Computed values

Y2PtTe(11-20) slab (No. 160), film thickness 12.4 Å
functional: DFT (LDA)
DOS within ~0.2 eV of EF: 0.390 states/eV per atom

Ru2ZnAl3 (P4/mmm), (101) surface, 8.7 Å film
functional: HISS+SOC
DOS within ~0.2 eV of EF: 0.278 states/eV per atom

NiSiP2(11-20) slab (No. 156), film thickness 8.6 Å
functional: TASK
DOS within ~0.2 eV of EF: 0.357 states/eV per atom

B2 PtAl(110) slab (No. 221), film thickness 6.5 Å
functional: DFT-r2SCAN
DOS within ~0.2 eV of EF: 0.398 states/eV per atom

BaZnAl3(100) slab (No. 119), film thickness 6.7 Å
functional: DFT-PBEsol
DOS within ~0.2 eV of EF: 0.679 states/eV per atom

SrPt2ZnGe, (100) film, about 9 Å thick (on the ordered crystal's own axes), with Ni for the outermost Pt
functional: BEEF-vdW
remark: doubtful
DOS within ~0.2 eV of EF: 0.500 states/eV per atom

YPd2Si2 (I4/mmm), (100) surface, 10.2 Å film
functional: DFT-PBEsol
DOS within ~0.2 eV of EF: 0.580 states/eV per atom

Hf4RuRh3(100) slab (No. 139), film thickness 11.3 Å
functional: DFT-r2SCAN
DOS within ~0.2 eV of EF: 0.560 states/eV per atom